Calculated properties

hydroxylated α-cristobalite SiO2(101) (single silanols, 4.9 OH/nm²), reaction O-GeF3* + H2O → O-GeF2(OH)* + HF (co-reactant's ligand exchange; following O-H* + GeF4 → O-GeF3* + HF; the grafted Ge is bonded to one O of the surface), computational cell spanning 1.63 nm^2 by r²SCAN+rVV10 → length of the new Ge-O bond in the product 1.74 Å, length of the new H-O bond in the product 0.98 Å
Zn2SnO4 (zinc orthostannate) (P4122), Ru_Sn by DFT-HSE06 → emission width at 300 K (hole capture at charge 0) 0.55 eV
amorphous ternary oxide containing indium and zinc in a mole ratio of 1 to 3, Zn atom (bonded to 4 O at 1.90 to 2.07 Å), undefected host, quenched structure no. 6 by HSE06 on r²SCAN geometries (remark: such values missed their lab check; a learned potential made the glass) → quadrupole coupling C_Q of ⁶⁷Zn -26.6 MHz
zinc-blende GaAs (F-43m), As on Ga's site next to Ga on As's site, charge 0, atom: Ga with 3 Ga at 2.38 to 2.39 Å and 1 As at 2.49 Å, part of the defect by PBEsol ΔSCF on r²SCAN geometries (remark: such values missed their lab check, which had only other elements; one k-point can split like atoms by about 0.3 eV) → core-level Ga 2p binding-energy shift (relative to the perfect crystal) -0.97 eV
amorphous In-Ga-Zn oxide (In:Ga:Zn = 3:2:1), In atom (bonded to 5 O at 2.07 to 2.30 Å) (the 2nd highest in coupling of 3 such), defect-free, quenched sample 3 by HSE06 on r²SCAN geometries (remark: such values missed their lab check, which had only other elements; a learned potential made the glass) → quadrupole coupling C_Q of ¹¹⁵In -174 MHz
bare (111)-oriented platinum surface, ordered monolayer of the phosphonic acid C18H39O3P (R-PO(OH)2 → RPO3H* + ½ H2, R = octadecyl) by r²SCAN+rVV10 on rev-vdW-DF2 geometries (remark: this kind of calculation missed its lab check; at one density or more, includes a rearrangement of the surface) → packing density with the lowest energy per molecule (out of 3.75, 4.28 and 5) 3.75 molecules/nm²
ordered Ga0.25Al0.75P (P-43m), Hf_Al, alloy with an ordered atomic arrangement by DFT-r2SCAN → distance from the Hf atom to its nearest neighbour, P (charge 0) 2.49 Å, displacement of the Hf atom from the lattice site (charge 0) 0.01 Å
SiH4 on the Ni-terminated (100) surface of δ-Ni2Si (axes b < a < c) bearing 13.4 Si atoms per nm², periodic surface cell of 1.05 square nanometres by optB88-vdW//rev-vdW-DF2 (remark: the same calculation in rev-vdW-DF2 missed its lab check on clean surfaces) → adsorption energy (negative if bound) -0.34 eV
pristine (010) surface of β-Ga2O3, ordered monolayer of the sulfonic acid C18H38O3S (R-SO3H → RSO3* + H*, R = octadecyl, H* on a surface anion), Γ = 4.37 molecules nm⁻², 3/cell by rev-vdW-DF2 (remark: this kind of calculation missed its lab check; such tilts were far too large) → mean tilt of the tails from the surface normal 37 degrees
beta-Si3N4 (P63/m), C on Si's site next to C on Si's site, net spin 1 μB at charge -1 and 0 μB at charge -2, in a metastable form at charge -1 by DD-r²SCAN + one-dimensional multiphonon theory with HSE06 coupling (remark: one charge is never the lowest (negative U); from an extrapolated curve; such values missed their lab check badly, and real capture can be far faster) → direct multiphonon capture cross-section at 300 K (hole capture at charge -2) 4.9e-15 cm²
Mo2C (dimolybdenum carbide) (Pbcn), Nb in solid solution, chemical potentials bounded by the elemental phases or spontaneous vacancy formation, competing compounds not considered by PBEsol on r²SCAN geometries (remark: not checked against measurements) → equilibrium activation energy of diffusion as an interstitial, from its most stable site (Mo-rich) 7.22 eV, equilibrium activation energy of diffusion as an interstitial, from its most stable site (C-rich) 7.52 eV
wurtzite aluminum nitride, (S_N–Li_Al) defect complex, charge -1, atom: Al with 3 N at 1.86 to 1.87 Å and 1 S at 2.18 Å, 2.2 Å from the defect by DFT-r2SCAN → Bader charge of Al (ground state) 2.37 e, change in the Bader charge of Al (from the perfect crystal) -0.03 e
reaction Al(CH3)3* → Al(CH3)2* + CH3* on Rh(211) precovered with 1.7 hfac per nm², 1.78 nm² cell, hfac: hexafluoroacetylacetonate by r²SCAN+rVV10//rev-vdW-DF2 (remark: the same calculation in rev-vdW-DF2 missed its lab check on clean surfaces' barriers; the layer rearranges into a higher form than its reference, and a lower one may exist; an adsorbed state may be short-lived; it may split as it lands; the layer has a lower arrangement that the search missed; the search may have missed a lower arrangement of the layer; the slab's lower magnetic state isn't used) → activation barrier from the adsorbed reactant 0.63 eV
HfO2 (amorphous, 6.7 surface F per nm²), O atom (bonded to C, and to Hf of the surface) of intact adsorbed acetic acid, adsorbate coverage of 0.84 per nm² by r²SCAN ΔSCF on r²SCAN+rVV10 geometries (remark: not checked against measurements; one small patch, and a learned potential made the glass; the surface is metastable, as it has a lower form; at best metastable, as a reacted form is lower; a bond of the surface opens) → core-level O 1s binding-energy shift (relative to O bonded to C in gaseous AcOH) 0.60 eV, initial-state part of the O 1s shift (relative to O bonded to C in gaseous AcOH) 2.03 eV, final-state (screening) part of the O 1s shift (relative to O bonded to C in gaseous AcOH) -1.43 eV
c-indium oxide, Fe_In, indium site with S6 site symmetry, charge +1, 4 unpaired electrons, no scattering by free carriers, 1e20 defects per cm³ by r²SCAN + T-matrix and Boltzmann transport (remark: this method missed its lab check on dopants that give free carriers; the defect's scattering is probably a little low; leaves out scattering by the defect's spin or reorientation; the change in the bonds probably reaches beyond the atoms calculated) → mean phonon-defect scattering rate from the force-constant change alone (0.5 THz) 0.025 ns⁻¹, mean phonon-defect scattering rate from the force-constant change alone (1 THz) 0.35 ns⁻¹, mean phonon-defect scattering rate from the force-constant change alone (1.5 THz) 1.6 ns⁻¹, mean phonon-defect scattering rate from the force-constant change alone (2 THz) 5.5 ns⁻¹, mean phonon-defect scattering rate from the force-constant change alone (3 THz) 51 ns⁻¹, mean phonon-defect scattering rate from the force-constant change alone (4 THz) 65 ns⁻¹
fluorinated α-Al2O3(1-102) (8.2 terminal + 8.2 bridging F nm⁻²), recoil ejection of AlF3 from the surface, outward kick normal to the surface on all of AlF3 including shared ligands, 3 Al-O and 4 F-Al bonds to the surface, Al 1.57 Å below the highest atom, A = 1.22 nm², T = 0 K by DFT-r2SCAN → mean length of its Al-O bonds to the surface (before the kick) 1.98 Å, mean length of its F-Al bonds to the surface (before the kick) 1.95 Å, mean Al-F bond length within the group (before the kick) 1.84 Å, total Bader charge of the group (before the kick) -0.09 e, Bader charge of the kicked Al (before the kick) 2.52 e, mean Bader charge of the Al bonded to it (before the kick) 2.51 e